dissociation of adsorbed Al(C$_{2}$H$_{5}$)$_{2}$I into Al(C$_{2}$H$_{5}$)$_{2}$* and I* on Al-terminated θ-CuAl$_{2}$(001) was studied in r2SCAN+rVV10//rev-vdW-DF2 (remark: the same calculation in rev-vdW-DF2 missed its lab check), where its activation energy (E$_{a}$) relative to the adsorbed reactant state equals 0.23 eV and its energy of the activated complex relative to the reactant in the gas phase equals -1.42 eV.
the Σ25 (710)[001] symmetric tilt grain boundary in fcc Rh was studied in PBEsol + Landauer transport (remark: the same calculation in r2SCAN missed its lab check), where its ASR (area-specific resistance) equals 0.269 fΩ m², its mean electron reflectivity equals 38.9 % and its Landauer conductance per unit area equals 1.444 ×10¹⁵ S/m².
An arsenic-on-gallium antisite in zinc-blende GaAs [F$\bar{4}$3m] (charge 0, atom: Ga with 4 As at 2.45 Å, 4.0 Å from the defect) was studied in HSE06 ΔSCF on r2SCAN geometries (remark: such values missed their lab check, which had only other elements; one k-point can split like atoms by about 0.3 eV), where its Ga 2p core-level shift relative to the perfect crystal equals 0.03 eV.
C–F bond cleavage in chemisorbed CF, leaving C and F adatoms on Ir(111) was studied in RPBE//rev-vdW-DF2, where its activation energy (E$_{a}$) relative to the adsorbed reactant state equals 1.65 eV.
gaseous Si(CH2tBu)F3 (name: trifluoro(neopentyl)silane) was studied in ωB97M-V//ωB97X-D3(BJ) (remark: not checked against measurements), where its vertical IP equals 11.23 eV and its IP_ad (cation is a complex of weakly interacting fragments) equals 9.78 eV.
Within DFT-r2SCAN, an O atom (bonded to 3 In and 1 Zn; 3.98 Å from the defect) at interstitial H (charge +1; as a hydroxyl; nearest metals In at 2.4 Å, In at 2.8 Å, Zn at 2.8 Å, In at 2.8 Å and In at 2.9 Å) in In-Ga-Zn oxide (amorphous, 3:1:1 metal atomic ratio) (remark: such values missed their lab check; a learned potential made the glass) is found to have a ¹⁷O quadrupole coupling constant (C_Q) of 2.37 MHz and an electric field gradient asymmetry parameter of 0.89.
one Au atom on free-standing pristine monolayer 1H-NbS2 was studied in r2SCAN+rVV10 on rev-vdW-DF2 geometries (remark: this method missed its lab check; noisy, as this method makes the sheet falsely magnetic), where its maximum binding energy over all sites, relative to the free atom (positive = bound) equals 1.87 eV and its transition-state energy for penetration relative to the free atom equals 1.23 eV.
Within r2SCAN+rVV10, the reaction SiH3CH3(g) → SiH2CH3* + H* (dissociative adsorption; SiH2CH3 goes to the Ge atom and H to the Si atom) at two bonded surface atoms (bare Si and bare Ge) on Si(110) with H termination away from the reaction site (slab model with a 1.25 nm² lateral cell) is found to have a R(Si-Ge) in the transition-state geometry, new bond of 2.93 Å, a R(H-Si) in the transition-state geometry, new bond of 1.57 Å, a transition-state interatomic distance of the Si–H bond broken in the reaction of 1.84 Å and a lower bound on the imaginary vibrational wavenumber of the transition state of 197 cm-1.
Within PBEsol at r2SCAN's lattice, a substitutional carbon impurity at the oxygen site complexed with a substitutional tantalum impurity at the zirconium site in baddeleyite (ZrO$_{2}$) (C1-symmetric defect at the 4-fold O site, q = -1) is found to have a length of the defect's C-Ta bond of 1.991 Å.
The mean line of the regular O atoms inside the amorphous HfO2 in a stack of a-HfO$_{2}$/a-InGaZnO$_{4}$ stack was studied in r2SCAN ΔSCF on HSE06 geometries (remark: one small model of the interface; the band offset between the layers probably has the wrong sign), where its O 1s core-level shift with respect to the mean binding energy in the a-InGaZnO$_{4}$ interior equals -0.70 eV.
Within optB88-vdW//r2SCAN+rVV10, the reaction Ru(tmm)(CO)3 → Ru(tmm)(CO)2* + CO* (Ru(tmm)(CO)3 = tricarbonyl(trimethylenemethane)ruthenium) at a full inhibitor layer of bis(dimethylamino)dimethylsilane (bound by SiMe2(NMe2)2 → SiC6H17N2* + ½ H2; 1.9 per nm²) on Ru(0001) (clean surface) (1.57 nm² of surface per supercell) (remark: not checked against measurements; the inhibitors move aside, over an unknown barrier; the top may be a constrained point on the way into the layer) is found to have a transition-state energy relative to the separated reactants of 0.78 eV and a shift of the transition-state energy by the inhibitor, inhibited less uninhibited surface, each at its best site of 3.93 eV.
An O atom (bonded to 4 In; 3.19 Å from the defect) at interstitial H (charge -1; as a hydroxyl; nearest metals In at 2.4 Å, In at 2.5 Å, In at 2.6 Å, In at 2.7 Å and In at 2.9 Å) in In-Ga-Zn oxide (amorphous, 10:1:1 metal atomic ratio) was studied in LAK on r2SCAN geometries (remark: such values missed their lab check; a learned potential made the glass; the structure isn't a minimum in HSE06; it may ionize in a larger cell; metals trap two of the electrons, and in HSE06 such forms are almost never as stable as charge +1; includes a lasting rearrangement of the glass), where its ¹⁷O quadrupole coupling constant (C_Q) equals 3.22 MHz.
Within DFT-r2SCAN, a silver interstitial defect in low quartz (SiO$_{2}$) (net magnetization 1 μB (q = +2), 0 μB (q = +1)) (remark: one charge would lose its carrier to a band; such values missed their lab check) is found to have a ħΩ (charge +2, +2/+1 configuration coordinate) of 25 meV, a ΔE$_{rel}$ at q = +1, initial geometry q = +2 of 0.96 eV, a HR factor, q = +1, starting at the q = +2 geometry of 27, a ħΩ (charge +1, +2/+1 configuration coordinate) of 26 meV and an emission FWHM at 0 K for electron capture in charge state +2 of 0.58 eV.
Within transition-state theory with Eckart tunneling on ωB97M-V//ωB97X-D3(BJ), the gas-phase ligand exchange SiBr4 + Zn(C2H5)2 → SiBr3CH2CH3 + Zn(C2H5)Br (remark: not checked against measurements) is found to have a log10 rate constant (cm3 molecule-1 s-1, 100 °C, high-P limit) of -27.6, a log10 rate constant (cm3 molecule-1 s-1, 200 °C, high-P limit) of -25.0, a log10 rate constant (cm3 molecule-1 s-1, 300 °C, high-P limit) of -23.4 and a log10 rate constant (cm3 molecule-1 s-1, 400 °C, high-P limit) of -22.1.
Within rev-vdW-DF2, Al(CH$_{3}$)$_{2}$Cl/RhAl(110) with mixed Al/Rh termination (remark: this method missed its lab check on binding energies) is found to have an adsorption free energy in the harmonic approximation at 200 °C and 10 Pa of -0.22 eV, an adsorption free energy in the harmonic approximation at 300 °C and 10 Pa of 0.07 eV and an adsorption free energy in the harmonic approximation at 400 °C and 10 Pa of 0.34 eV.
Within r2SCAN+rVV10, the reaction AlMe2(OiPr) → AlC4H10O* + CH3* (AlMe2(OiPr) = isopropoxodimethylaluminium) at a full inhibitor layer of butanethiol (bound by BuSH → C4H9* + S* + ½ H2; 2.7 per nm²) on W(110) (clean surface) (1.48 nm² of surface per supercell) (remark: the inhibitors move aside, over an unknown barrier) is found to have an Al–C distance between the reacting atoms in the transition state of 2.71 Å, an Al–W distance between the reacting atoms in the transition state of 2.95 Å and a C–W distance between the reacting atoms in the transition state of 2.29 Å.
the gas-phase dissociation Co(NH2)(chd)⁻ → Co(NH2)⁻ + chd (chd: 1,3-cyclohexadiene) was studied in ωB97M-V//ωB97X-D3(BJ) (remark: not checked against measurements; a ground state's spin is unsure), where its ΔE$_{diss}$(0 K) equals 1.40 eV.
An O atom (bonded to 1 In, 1 Ga and 2 Zn at 1.83 to 2.61 Å) in amorphous InGaZnO4 (defect-free, quenched sample 7) was studied in HSE06 on r2SCAN geometries (remark: such values missed their lab check; a learned potential made the glass), where its ¹⁷O quadrupole coupling constant (C_Q) equals -3.81 MHz.
the gas-phase reaction Hf(MeCp)F3 → Hf(MeCp)F2 + F was studied in ωB97M-V//PBE0-D3(BJ) (remark: not checked against measurements), where its bond dissociation enthalpy (BDE) at 298 K equals 652.8 kJ mol⁻¹, its ΔG$_{r}$ at 298 K and 1 bar equals 610 kJ mol⁻¹, its ΔG$_{r}$ at 500 K and 1 bar equals 582 kJ mol⁻¹ and its ΔG$_{r}$ at 700 K and 1 bar equals 554 kJ mol⁻¹.
Within DFT-r2SCAN, β-Ga$_{2}$O$_{3}$ (space group C2/m) doped with 6.3×10²⁰ cm⁻³ Cl substituting for 1.11% of the O (periodic array of neutral dopants, site beside 3 Ga (1 of them tetrahedral), at the undoped r2SCAN lattice, no spin-orbit coupling) (remark: not checked against measurements) is found to have a rigid-band Fermi level above the CBM of the pristine host at the same electron density of 0.838 eV and a rigid-band DOS at E$_{F}$ of the host at the same n-type carrier concentration of 1.4e+21 per eV per cm³.
a self-supporting (101)-cut sheet of tetragonal anatase (I41/amd) TiO$_{2}$ made up of 5 layers of cations (clean slab) was studied in r2SCAN+rVV10 (remark: not checked against measurements), where its surface stress f$_{xx}$ (x along the 3.77 Å cell edge, tensile > 0) equals 2.29 N/m, its transverse surface stress (90° to the 3.77 Å cell axis, tensile > 0) equals 0.44 N/m and its magnitude of the surface shear stress along the 3.77 Å cell edge equals 0.00 N/m.
monoclinic (P21/c) ZrO2 with Lu on 6.25% of the cation sites and Ta on 6.25% of the cation sites (stress-free, one quasi-random Zr28Lu2Ta2O64 cell) was studied in DFT-r2SCAN (remark: not checked against measurements), where its min(a$_{pc}$, b$_{pc}$, c$_{pc}$) equals 5.152 Å, its intermediate edge length of the pseudocubic cell equals 5.223 Å and its long-axis lattice parameter of the pseudocubic cell equals 5.328 Å.
Within HSE06-D3(BJ)//r2SCAN+rVV10, the reaction SiH2Cl2(g) → SiH2Cl* + Cl* (dissociative adsorption; the two halves go to facing atoms of two dimer rows) at whichever two nearby dimer atoms give the lowest path (bare Ge and bare Ge) on biaxially strained (+1.5%) clean Ge(001)-(2×1) (slab model with a 2.64 nm² lateral cell) (remark: r2SCAN+rVV10 missed its lab check on barriers) is found to have a ΔE‡ (from the adsorbed state) of 0.02 eV, a transition-state energy relative to the separated reactants of -0.70 eV, a reverse barrier of 0.61 eV and an overall activation energy, largest rise from any state to a later one of 0.02 eV.
interstitial H in amorphous In-Ga oxide (In:Ga = 2:1) (mean over samples) was studied in DD-PBE0 + transition-state theory with r2SCAN prefactors (remark: a learned potential made the glass; the activation energy is too high, to judge by measurements), where its effective activation energy of defect diffusion, charge state +1, 100 to 400 °C equals 1.31 eV.